Calculated properties

r²SCAN+rVV10 run on Mn2 S6 Ti1 [P-3m1], substitutional chlorine on the sulfur site (site 2 of 3), 1 in 24 finished: substitutional energy = -0.5 eV
MACE-MPA-0 (machine-learned potential) run on Co9 Nb2 Ta1 (0001) surface [R-3m], 12.3 Å film finished: surface energy per unit area = 2.2 J/m2
DFT-PBEsol run on Na3H2I, (100) film, about 9 Å thick (on the ordered crystal's own axes), with Rb for the outermost Na finished: E_vac − E_CBM = 0.7 eV
revTPSS run on stannite-type Cu2ZnGeS4, substitutional rhodium on the copper site, 1 in 8 finished: total spin moment per cell = 2 μB, largest local spin magnetic moment μ_spin = 1.112 μB